DFT results

DFT (r2SCAN) predicts that NiGa2S4 (C2) (at 600 K) has a wavenumber below which vibrational modes carry 50% of the heat current of 55 1/cm and a wavenumber below which vibrational modes carry 90% of the heat current of 121 1/cm. r2SCAN+rVV10 predicts that monoclinic BiS2 (C2/m) (for T = 300 K) has a third-order force as a percentage of the second-order force for classical thermal displacements of 20, a percentage contribution of four-phonon processes to the scattering of heat-carrying phonons of 12 and a percentage contribution of tunneling to thermal conductivity of 8. r2SCAN+SOC gives electrons in Na5NpO6 (C2/m) (remark: The undoped crystal's own electrons and holes change the coefficient by 10 μV/K or more up to 10¹⁹ per cm³ at 600 K and up to 10²⁰ at 900 K, and the second set's often at heavier doping and lower temperature too. Those values, of which some even have their sign reversed, hang on the gap, and on giving electrons and holes the same relaxation time. r2SCAN usually makes a gap too narrow. HSE06 gives these bands a gap of 2.94 eV; The electrons are so heavy that they may hop rather than move in bands, which the calculation assumes) a peak thermoelectric power factor per relaxation time at 300 K of 0.053 ×10¹⁰ W/(m K² s), a peak thermoelectric power factor per relaxation time at 600 K of 0.027 ×10¹⁰ W/(m K² s) and a peak thermoelectric power factor per relaxation time at 900 K of 0.017 ×10¹⁰ W/(m K² s). r2SCAN+SOC gives tetragonal Nd2O2Te (I4/mmm) a thermopower S (undoped, a direction, 900 K) of 722 uV/K and an intrinsic S_cc(900 K) of 749 uV/K. r2SCAN+rVV10 predicts that V3S2 (I4/mmm) has a magnetic moment of 0.0 μ_B/atom. r2SCAN+rVV10 gives CsCl-type TlI (Pm-3m) a shortest Tl–I bond length of 3.62 Å. DFT (r2SCAN) gives Sm3SbO3 (C2/m) (at 600 K) a lattice thermal conductivity κ_L of 1.4 W m-1 K-1, a lattice thermal conductivity without isotope scattering of 1.4 W m-1 K-1, a phonon thermal conductivity for a grain size of 100 nm of 1.2 W m-1 K-1, a lattice thermal diffusivity α_L of 0.72 mm²/s, a constant-volume volumetric heat capacity ρc_v of 2.00 MJ/(m³ K) and a heat-capacity-weighted phonon–phonon linewidth in per cent of frequency of 6.7. r2SCAN+U gives Y2NiB4O10 (P21/c) a largest phonon frequency in the Brillouin zone of 1317 1/cm, an ω_LO,max at Γ of 1304 1/cm, a centroid of the phonon DOS of 557 1/cm, a T_D derived from the average phonon frequency of 1069 K, a largest gap in the phonon spectrum of 33 1/cm and a zero-point energy of 103.7 meV atom⁻¹.